Simulation summary

With r2SCAN with semicore states, we obtain for an O atom (bonded to 1 In, 1 Ga and 2 Zn at 1.82 to 2.40 Å) in amorphous InGaZnO4 with a low mass density of 4.75 g cm⁻³ (defect-free, melt-quenched sample 7) (remark: such values missed their lab check; a learned potential made the glass) an oxygen-17 quadrupolar coupling C_Q of 2.79 MHz.